[DFT-r2SCAN] BaAu2Ge2 in P4/nmm: density = 9.88 g/cm³, energy above competing phases = 2 meV/atom, cohesive energy = 3.85 eV/atom, states at Fermi level = 0.41 per eV per atom
[DFT-r2SCAN] K₂Ni₃Te₄ in R-3m: density = 4.73 g/cm³, energy above competing phases = 32 meV/atom, cohesive energy = 3.26 eV/atom
[DFT-PBE] CoAl2Si in P42/mnm: density = 3.94 g/cm³, energy above competing phases = 110 meV/atom, cohesive energy = 4.40 eV/atom, states at Fermi level = 0.48 per eV per atom
[DFT-r2SCAN] C₆ILi in P3: density = 2.94 g/cm³, energy above competing phases = 24 meV/atom, cohesive energy = 6.39 eV/atom, states at Fermi level = 0.00 per eV per atom